DFT results

We ran r²SCAN+rVV10 with HSE06 band edges on the cubic GaP(110)/cubic Cu2O(110) heterointerface and found that its valence-band edge of GaP above that of Cu2O is -0.05 eV and its conduction-band edge of GaP above that of Cu2O is 0.21 eV.